Computed values

CoCdSb4 (P2_1/c, no. 14) / WC / compression modulus 80 GPa
Ru3Al (Immm, no. 71) / SevenNet-l3i5 (machine-learned potential) (remark: doubtful: it relaxed to a cell whose proportions differ from the given one's by over 8%) / compression modulus 249 GPa
Cu5Ag3 (I4/mmm, no. 139) / r²SCAN / compression modulus 134 GPa
inverse perovskite Sr3PbO / WC / compression modulus 48 GPa
MnFeTe2 (P-3m1, no. 164) / PET-OMat-S (machine-learned potential) / compression modulus 54 GPa
AgCuAl2 (P-6m2) / GGA-PBEsol / compression modulus 115 GPa
W3SiC4 (P-43m, no. 215) / GGA-PBEsol / compression modulus 258 GPa
MgZnSnGeO6 (R3) / rigid-ion Morse (force field) / compression modulus 161 GPa
In4Y2ScAlN8 (P3m1, no. 156) / PET-OMat-S (machine-learned potential) / compression modulus 121 GPa
Hf3Zr2C5 (R-3m, no. 166) / GGA-PBE / compression modulus 233 GPa
CoCu5S8 (R-3m, no. 166) / SevenNet-0 (machine-learned potential) / compression modulus 105 GPa
Cd4S2TeSe (Pm) / DFT-LDA / compression modulus 57 GPa
Zn4SeTe3 (Amm2, no. 38) / GGA-PBEsol / compression modulus 53 GPa
HfTa2C3 (Immm, no. 71) / PET-OMAD-S (machine-learned potential) / compression modulus 283 GPa
Cd2Zn2SeS3 (Fmm2, no. 42) / Stillinger-Weber (force field) / compression modulus 69 GPa
SiGe3N4O2 (P1) / SevenNet-l3i5 (machine-learned potential) / compression modulus 92 GPa